DFT results

Crystal; Symmetry; experiment; Theory; Result
KLiV2O6; C2/c; -; r2SCAN meta-GGA; "nearest-neighbour bond length d(V–O) 1.64 angstrom; nearest-neighbour bond length d(Li–O) 1.94 angstrom; nearest-neighbour bond length d(K–O) 2.66 angstrom"
MgGeS3; C2/m; -; r2SCAN+rVV10; "electric field gradient (EFG) V_zz at magnesium nuclei 1.85 ×10²¹ V/m²; η of the EFG at Mg 0.06; absolute value of the nuclear quadrupole coupling constant of magnesium 8.88 MHz; highest NQR transition frequency for Mg 2.66 MHz; electric field gradient (EFG) V_zz at germanium nuclei -4.18 ×10²¹ V/m²; η of the EFG at Ge 0.84"
La3Pt3Bi4; I-43d; -; r2SCAN+rVV10; "real dielectric function ε_1(633 nm) 14; imaginary part of the relative permittivity at 633 nm 22"
Y2AlS; Cmcm; -; r2SCAN meta-GGA; "absolute value of the nuclear quadrupole coupling constant of sulfur 5.61 MHz; highest NQR transition frequency for S 2.82 MHz"
Ga2S3; R-3m; -; r2SCAN+rVV10; "electric field gradient (EFG) V_zz at gallium nuclei 5.02 ×10²¹ V/m²; η of the EFG at Ga 0.00; absolute value of the nuclear quadrupole coupling constant of gallium 20.7 MHz; highest NQR transition frequency for Ga 10.4 MHz"
K3TmSb2O6; P-3m1; -; r2SCAN meta-GGA; "m_e* (DOS) 1.2 m_0; effective density of states in the conduction band at 300 K 3.1e+19 cm⁻³; spacing of the two lowest CBs 1.14 eV; hole effective mass m_p* 1.3 m_0; density of states effective mass of holes 1.2 m_0; hole effective density of states (Nv) at 300 K 3.5e+19 cm⁻³"
ZrVAs; I4/mmm; -; r2SCAN meta-GGA; magnetization M 0.0 μB/atom
tetragonal YOF; P4/nmm; -; r2SCAN meta-GGA; "mean Bader charge on yttrium atoms 2.26 e; mean Bader charge on oxygen atoms -1.40 e; mean Bader charge on fluorine atoms -0.86 e"
C32H22Cl2N2O4Pd; P-1; -; r2SCAN+rVV10; "electron effective mass along an axis tilted 7 degrees from [011] 1.6 m_0; electron effective mass along an axis tilted 12 degrees from [01−1] 7.5 m_0; conduction-band effective mass 3° off the bc-plane normal 29 m_0"
NbIBr3; Immm; -; r2SCAN+rVV10; "average Bader volume of Nb 13.6 Å³; average Bader volume of I 40.3 Å³; average Bader volume of Br 33.6 Å³"
FeTaSe3; Cmc2_1; -; r2SCAN+rVV10; "average Bader volume of Fe 12.8 Å³; average Bader volume of Ta 13.6 Å³; average Bader volume of Se 27.3 Å³"
Cu7Ag; I4/mmm; -; r2SCAN meta-GGA; "R at λ = 450 nm 58 %; R at λ = 550 nm 67 %; R at λ = 633 nm 73 %; R at λ = 650 nm 75 %"
AcTiTaO6; C2; -; r2SCAN meta-GGA; atomic volume 14 Å³/atom
FeTiSbO6; P4_2nm; -; r2SCAN+U; "shear modulus 108 GPa; elastic modulus 278 GPa; Poisson's ratio (μ) 0.28; D_calc 5.44 g/cm³; bulk modulus 212 GPa; universal elastic anisotropy index 1.3"
Mg2NH; I4_1/amd; -; r2SCAN meta-GGA; "nearest-neighbour bond length d(Mg–H) 2.11 angstrom; nearest-neighbour bond length d(Mg–N) 2.11 angstrom"
GeVTe6; C2/m; -; r2SCAN with spin–orbit coupling; "vanadium orbital moment m_orb for the [1 0 0.09] spin direction -0.004 Bohr magnetons; μ_orb of V (spins ∥ b) -0.005 Bohr magnetons"
Mn3Si; Pmm2; Mn3Si (Fm-3m): formation enthalpy = -114 kJ/mol (298 K); r2SCAN meta-GGA; formation energy -0.2 eV per atom
Ba3Pd4Zn2; C2/m; -; r2SCAN meta-GGA; "real dielectric function ε_1(633 nm) -1.5; imaginary part of the relative permittivity at 633 nm 9.9"
CuSn2S4; Fd-3m; -; r2SCAN meta-GGA; calculated VBM–CBM gap 0.0 eV
CoMn2S4; Fd-3m; -; r2SCAN meta-GGA; "bare intraband plasma frequency ħω_p 2.16 eV; lowest volume plasmon energy E_p 20.62 eV; solar-weighted absorptance of an optically thick sample 61 %; luminous transmittance T_lum for a 10 nm thin film 46 %; average interband ε₂ between 800 and 2500 nm 16"
SrAcAgS3; Cmcm; -; r2SCAN+rVV10; "a-axis hole effective mass 1.4 m_0; m*_h,b 1.8 m_0; hole effective mass along the c axis 2.4 m_0"
Rb2HgZrCl6; R-3; -; r2SCAN+rVV10; electron band mass 3.10 m_0
NiSnAs; P2_1/c; -; r2SCAN meta-GGA; "lightness in the CIE L*a*b* color space 81; color coordinate a* 3; CIE b* -1; CIELAB chroma C* 3"
Zr8C3N3S2; P-3m1; -; r2SCAN meta-GGA; "N_4d(E_F) of Zr in states/(eV·Zr atom) 0.43; N_2p(E_F) of C in states/(eV·C atom) 0.097; N_2p(E_F) of N in states/(eV·N atom) 0.063; N_3p(E_F) of S in states/(eV·S atom) 0.050"
Mg2SnN; R-3m; -; r2SCAN meta-GGA; "mean Bader charge on magnesium atoms 1.66 e; mean Bader charge on tin atoms -0.81 e; mean Bader charge on nitrogen atoms -2.50 e"
Ga2Te2BrCl; Cm; -; r2SCAN meta-GGA; r2SCAN gap without SOC 1.40 eV
HfTi4Se8; R-3m; -; r2SCAN meta-GGA; "nearest-neighbour bond length d(Ti–Se) 2.56 angstrom; nearest-neighbour bond length d(Hf–Se) 2.64 angstrom"
RuAgSn4; I4/mcm; -; r2SCAN meta-GGA; "R at λ = 450 nm 57 %; R at λ = 550 nm 55 %; R at λ = 633 nm 54 %; R at λ = 650 nm 53 %"
Tl3TaSeS3; R3m; -; HSE06 hybrid DFT; "calculated E_g^dir 2.85 eV; calculated E_g^SOC 2.37 eV; calculated spin-orbit-corrected direct band-gap energy 2.55 eV"
V2MnCoIr2Al2; P-4m2; -; r2SCAN meta-GGA; "site-projected magnetic moment of V 0.95 Bohr magnetons; site-projected magnetic moment of Mn -2.96 Bohr magnetons; site-projected magnetic moment of Co 1.58 Bohr magnetons"
B20 AuBe; -; -; r2SCAN meta-GGA; N(E_F) with SOC 0.25 per eV per atom
Cs4HF3; Pm-3m; -; r2SCAN+rVV10; "electric field gradient (EFG) V_zz at hydrogen nuclei 0.00 ×10²¹ V/m²; electric field gradient (EFG) V_zz at fluorine nuclei -0.02 ×10²¹ V/m²; η of the EFG at F 0.00"